Calculated properties

DFT-HSE06 run on monoclinic hafnium(IV) oxide (P2_1/c, monoclinic), arsenic at the oxygen position, O site surrounded by 3 Hf atoms averaging 2.08 Å away, m_tot(q = +3) = 0 μB, m_tot(q = +2) = 1 μB, q = +3 not in its ground-state configuration (remark: it has rearranged away from the named sites; one charge is never the lowest (negative U)) finished: E(3+/2+) - E_VBM = 2.64 eV, E_CBM - E(3+/2+) = 3.08 eV
DFT-HSE06 run on wurtzite GaN (P63mc), F on N's site next to a vacancy of Ga, net spin 1 μB at charge +2 and 2 μB at charge +1 (remark: the spin is unsure; may be a broken-symmetry spin state) finished: E(2+/+) - E_VBM = 0.49 eV, E_CBM - E(2+/+) = 2.72 eV